Computed values

With r2SCAN, we obtain for an O atom (bonded to 1 In and 2 Zn; to 1 In and 3 Zn without the defect; 3.65 Å from the defect) at interstitial H (charge +1; as a hydroxyl; nearest metals Zn at 2.7 Å, Zn at 2.7 Å, Zn at 2.7 Å, Zn at 3.5 Å and In at 3.8 Å) in low-density amorphous InGaZnO4 (5.24 g/cm³) (remark: such values missed their lab check; a learned potential made the glass) a ¹⁷O quadrupolar coupling constant C_Q of 4.12 MHz and a quadrupole asymmetry parameter η of 0.24.

With r2SCAN, we obtain for an O atom (bonded to 2 In and 2 Ga; 3.22 Å from the defect) at interstitial H (charge +1; as a hydroxyl; nearest metals In at 2.4 Å, In at 2.6 Å, In at 2.7 Å, In at 2.7 Å and Ga at 2.9 Å) in amorphous In-Ga-O with In:Ga = 2:1 (remark: such values missed their lab check; a learned potential made the glass) a ¹⁷O quadrupolar coupling constant C_Q of -1.99 MHz and a quadrupole asymmetry parameter η of 0.89.

With RPBE//r²SCAN+rVV10, we obtain for the etch step (*Si)2(*SiCl)SiCl → the surface without it + SiCl2(g) (SiCl2 leaving, with its neighbour's Cl) on dimer-reconstructed Si(100)-(2×1) surface with each dimer atom capped by one Cl (surface unit cell of 1.18 nm²) (remark: r2SCAN+rVV10 missed its lab check on desorption; for the first to leave a perfect terrace; other bonds change too) a ΔE to the separated products of 4.01 eV and a desorption energy of the volatile product of -0.40 eV.

Calculations on gaseous GaMe2(nBu) (name: butyldimethylgallium) with B2GP-PLYP-D3(BJ)//ωB97X-D3(BJ) yield a vertical ionization potential of 8.89 eV.

With r²SCAN+rVV10, we obtain for the etch step (*Ge)(*GeH)2GeH + H2O(g) + NH3(g) → (*Ge)(*GeH)2Ge(OH) + H2(g) + NH3(g) (H2O replacing H, with NH3 as the proton's relay) on slab of Ge(110) whose top-layer atoms are each capped with one H (1.36 nm² supercell) a ZPE correction to the activation energy from the adsorbed state of -0.06 eV, a ZPE correction to the transition-state energy relative to the separated reactants of 0.07 eV, a ZPE correction to the coadsorption energy of both molecules before reaction of 0.12 eV and a change in zero-point energy from isolated reactants to isolated products of -0.15 eV.

Calculations on the aqueous cleavage of the Ga-As bond of Ga(OH)2(H2O)-AsH2 (a cluster model of GaAs) by water (2 further explicit waters, in pure water, hydrolysis) with ωB97M-V/SMD//B3LYP-D4 (remark: this method missed its lab check; includes the metal's uptake of water; the metal may hold too few waters) yield an Eel(reactant complex) − Eel(separated reactants) of -61.3 kJ/mol, an electronic energy of the first transition state relative to the separated reactants (H transfer) of 29.4 kJ/mol, an electronic energy of the intermediate relative to the separated reactants (with the bond whole and no new group other than water on the metal) of -16.3 kJ/mol, a second-step (Ga–As bond scission) transition-state electronic energy relative to the reactants at infinite separation of -25.0 kJ/mol and a product complex (PC) electronic energy relative to infinitely separated reactants of -36.5 kJ/mol.

Calculations on the process NH2OH + GeH2(GeH3)2 → GeH(GeH3)2(ONH2) + H2 in the aqueous phase (1 M undissociated species in pure water, implicit solvent only) with ωB97M-V/C-PCM//B3LYP-D4 (remark: checked against only a few measurements) yield a ΔrG(25 °C) of 8.4 kJ/mol.

Calculations on gaseous SnClI3 (name: chlorotriiodotin) with CCSD(T)//ωB97X-D3(BJ) (remark: not checked against measurements; probably a little low, as the bonds to iodine come out too short) yield an electron affinity at the fixed neutral geometry of 1.62 eV and a vertical photodetachment energy of the anion of 3.04 eV.

Calculations on Au3Zr (space group Pmmn) (axes labelled so that a is shorter than b) with r2SCAN (remark: not checked against measurements) yield an electron-phonon coupling parameter of 0.465, a transport electron-phonon coupling constant λtr along a of 0.458, an electron–phonon transport coupling parameter λtr for current along b of 0.518, a transport electron-phonon coupling constant λtr along c of 0.513 and a logarithmically averaged phonon energy ħω_log of 9.23 meV.

Calculations on substitutional N on the O site in amorphous Ga-Zn-O (Ga:Zn = 1:5) (O site, original bond lengths 1.80 Å (Ga), 1.89 Å (Zn), 1.98 Å (Zn)) with HSE06 (remark: a learned potential made the glass; not checked against measurements, and a related check on crystals missed; the RPA puts such levels lower in energy; one site in one model) yield a (+/-) charge transition level below the CBM of 0.85 eV.

With r²SCAN+rVV10, we obtain for the reaction C11H19O2* + H* → Hthd at a full inhibitor layer of 2,2,6,6-tetramethyl-3,5-heptanedione (enol) (bound by Hthd + OH* → C11H19O2* + H2O; 1.4 per nm²) on amorphous SiO2 with 4.1 OH per nm² (1.45 nm² cell) (remark: this method missed its lab check on layers' densities and losses; one patch of a glass that a learned potential made; the reference surface relaxed to a lower form; the slab has a lower form) an Ea of 2.49 eV, a reaction energy excluding product desorption of 2.35 eV, a reaction energy ΔE, products fully separated of 3.46 eV and an E_des of the gaseous product of 1.10 eV.

Calculations on an isolated system of one neutral phosphorus atom and one neutral antimony atom (pair energy minus the sum of the isolated-atom energies, lowest state found) with scalar-relativistic CCSD(T) (remark: not checked against measurements) yield a pair interaction energy at an interatomic distance of 0.7 Å of 509.5 eV, a pair interaction energy at an interatomic distance of 0.8 Å of 309.0 eV, a pair interaction energy at an interatomic distance of 0.9 Å of 193.2 eV, a pair interaction energy at an interatomic distance of 1 Å of 125.2 eV, a pair interaction energy at an interatomic distance of 1.1 Å of 83.29 eV and a pair interaction energy at an interatomic distance of 1.2 Å of 55.88 eV.

With r2SCAN, we obtain for an O atom (bonded to 3 In at 2.01 to 2.09 Å) in amorphous phase of In-Ga-Zn-O with 3:1:2 cation stoichiometry (pristine structure from quench run 4) (remark: such values missed their lab check; a learned potential made the glass) a ¹⁷O quadrupolar coupling constant C_Q of 5.50 MHz and a quadrupole asymmetry parameter η of 0.32.

Calculations on a C–H defect pair (C_i–H_i) in 4H-silicon carbide (4H polytype, charge -1, on the C site with 4 Si at 1.88 to 1.90 Å, atom: C with 1 H at 1.09 Å, 1 C at 1.47 Å and 2 Si at 1.72 to 1.84 Å, part of the defect) with r2SCAN yield a net Bader charge on C in the ground state of -1.32 e.

With DD-PBE0, we obtain for a-Ga2O3 containing one V_O (sample-averaged, Fermi level at the conduction band minimum (n-type limit), ½O2 reference) (remark: a learned potential made the glass; not checked against measurements) a ΔEf(min) + ΔEm(long-range) for charge state +2 of 6.39 eV.

With transition-state theory on RPBE with r²SCAN+rVV10's prefactor, we obtain for a single Cu adatom at an Sb-substituted A-type step of Cu(111), with every second edge atom replaced by Sb (remark: the same calculation in r2SCAN+rVV10 missed its lab check on barriers; the adatom is metastable, as it's lower once it enters or rearranges the surface; the added element's arrangement is assumed) a hop frequency per pathway along the bottom of the step at 25 °C of 1.7e+09 s⁻¹, a hop frequency per pathway along the bottom of the step at 100 °C of 7.7e+09 s⁻¹, a hop frequency per pathway along the bottom of the step at 250 °C of 4.3e+10 s⁻¹ and a hop frequency per pathway along the bottom of the step at 400 °C of 1.1e+11 s⁻¹.

With harmonic transition-state theory on RPBE//rev-vdW-DF2, we obtain for SiH2N(CH3)2* → N(CH3)2* + SiH2* on Si-terminated tetragonal WSi2(112) a lg(k_fwd/s⁻¹) at 200 °C of 8.8, a lg(k_fwd/s⁻¹) at 300 °C of 9.5, a lg(k_fwd/s⁻¹) at 400 °C of 10.0 and a log10 of the backward rate constant in site⁻¹ s⁻¹ at 300 °C and unit coverages of 6.5.

With r2SCAN, we obtain for an O atom (bonded to 1 In and 2 Ga at 1.84 to 2.14 Å) (the lower in coupling of 2 such) in amorphous phase of In-Ga-Zn-O with 1:3:2 cation stoichiometry (pristine structure from quench run 5) (remark: such values missed their lab check; a learned potential made the glass) a ¹⁷O quadrupolar coupling constant C_Q of 5.92 MHz and a quadrupole asymmetry parameter η of 0.30.

With harmonic transition-state theory on r²SCAN+rVV10//rev-vdW-DF2, we obtain for SiCH3* + H* → Si* + CH4* on Ni2Si(100) (δ phase, Ni termination, cell axes b < a < c) (remark: the same calculation in rev-vdW-DF2 missed its lab check on barriers) a log10 of the forward reaction rate per site in s⁻¹ at unit coverages and 200 °C of -9.7, a log10 of the forward reaction rate per site in s⁻¹ at unit coverages and 300 °C of -5.8 and a log10 of the forward reaction rate per site in s⁻¹ at unit coverages and 400 °C of -3.0.

Calculations on La at a substitutional site in carbon (space group Fd-3m) (using elemental reference phases for the atomic chemical potentials) with rev-vdW-DF2 with HSE06 band edges (remark: not converged with the cell's size; not checked against measurements) yield a formation energy with the Fermi level at midgap of 20.26 eV and an energetically most favorable charge state, Fermi level halfway between VBM and CBM of 0.00 e.

Calculations on gaseous Ta(OEt)5 (name: pentaethoxotantalum) with ωB97M-V//ωB97X-D3(BJ) (remark: not checked against measurements) yield a vertical ionization potential of 9.51 eV and an adiabatic IE of 8.05 eV.

With PBEsol on r²SCAN geometries, we obtain for Pt replacing Si in titanium disilicide (space group Fddd) (rich conditions defined by equilibrium with the elemental solids or by vacancy formation energies falling to zero, other intermetallic or compound phases disregarded) (remark: not checked against measurements) a heat of solution of bulk platinum at the Ti-rich limit of -0.11 eV and a heat of solution of bulk platinum at the Si-rich limit of 0.90 eV.

Calculations on the gas-phase ion-pair dissociation e⁻ + TiFCl → TiF⁺ + Cl⁻ + e⁻ with PBE0-D3(BJ)//ωB97X-D3(BJ) (remark: not checked against measurements) yield a reaction threshold energy from thermochemistry at 0 K of 8.37 eV.

Calculations on an isolated system of one neutral sodium atom and one neutral rhenium atom (lowest electronic state located, positive if the negative end points away from Re) with scalar-relativistic r²SCAN yield an electric dipole moment μ(r = 1.2 Å) of -2.85 D, an electric dipole moment μ(r = 1.3 Å) of -2.99 D, an electric dipole moment μ(r = 1.4 Å) of -2.92 D, an electric dipole moment μ(r = 1.5 Å) of -2.97 D, an electric dipole moment μ(r = 1.6 Å) of -3.15 D and an electric dipole moment μ(r = 1.8 Å) of -3.76 D.

With HSE06, we obtain for an O vacancy in amorphous In-Ga-Zn oxide (In:Ga:Zn = 1:4:1) (remark: a learned potential made the glass; not checked against measurements; the RPA puts such levels lower in energy) a std. dev. over samples of the +2/0 transition energy level, most stable site for each charge of 0.20 eV.

Calculations on a C–P defect pair (C_Si–P_Si) in beta-silicon nitride (charge 0, spin 1/2, about C1 symmetry, nucleus: C with 3 N at 1.44 to 1.46 Å, part of the defect and with the most spin) with DD-PBE0 on HSE06 geometries yield a ¹³C Fermi contact term a of 174 MHz, an axial component b of the carbon-13 hyperfine tensor (A∥ = a + 2b) of 78.6 MHz and a spin-up minus spin-down electron count in the atom's Voronoi cell of 0.652 electrons.

With BEEF-vdW on rev-vdW-DF2 geometries, we obtain for an ordered monolayer of the phosphonic acid C12H27O3P (R-PO(OH)2 → RPO3H* + ½ H2, R = dodecyl) on bare Ag(111) (3.47 molecules per nm², 1 per cell) (remark: not checked against measurements) a monolayer formation energy per molecule from the uncoated substrate and the vapor (negative values favorable) of -1.49 eV and a work function of the bare surface of 4.68 eV.

Calculations on inward hopping of N at the Pt (111) facet (4.2 N/nm² (2/cell), weakest-bound adatom, surface → subsurface (≤ 2.15 Å deep), most stable site of each, rest on the surface) with rev-vdW-DF2 (remark: not checked against measurements; metastable, as a structure with two adatoms bonded lies lower) yield an overall barrier height excluding zero-point energy of 0.88 eV, a ΔE_ZPE (transition state minus initial state) of 0 eV and a kinetic prefactor (300 °C) of 5.9e+12 s⁻¹.

Calculations on gaseous Nb(CH3O)I4 with ωB97X-D3(BJ) yield a dipole moment of 3.71 D.

With r2SCAN, we obtain for substitutional Pt on the Ta site in amorphous Ta2N (avg. over sites) (remark: not checked against measurements; a learned potential made the glass) an E_sub (vs. bulk Pt and bulk Ta) of 1.11 eV.

With PBE0-D3(BJ)//ωB97X-D3(BJ), we obtain for the gas-phase formation of SiHClI2 and H2 from SiH2I2 and HCl by protonolysis a reaction enthalpy ΔHr (298 K) of -75.2 kJ/mol.

With rev-vdW-DF2, we obtain for Cl2 adsorbed on bare cubic TaN(100), distorted (coverage 0.65 per nm², reacted: split into 2 × Cl (on Ta), 1 Cl-Cl bond opened) (remark: the same calculation in r2SCAN+rVV10 missed its lab check; the thin slab distorts; the surface is metastable, as it has a lower form) a reaction energy for chemisorption from the gas, with reaction at the surface (negative = exothermic) of -5.54 eV.